Simulation summary

formula  symmetry  case  method  nearest-neighbor Cr–O distance (3 O atoms) [angstrom]  Cr–O stretching force constant for the 3 nearest O neighbors [eV/Å²]  d(Cr–O) for the 4th nearest O atom [angstrom]  bond-stretching force constant k between Cr and its 4th closest O atom [eV/Å²]  d(Cr–O) for the 5th nearest O atom [angstrom]  bond-stretching force constant k between Cr and its 5th closest O atom [eV/Å²]
rhombohedral ZnInGaO4 (indium gallium zinc oxide)  R3m  Cr at the Ga position (Cr_Ga), modeled as ordered, net defect charge +1 e, N↑ − N↓ = 2  r2SCAN  1.81  14.9  1.94  4.0  1.97  3.6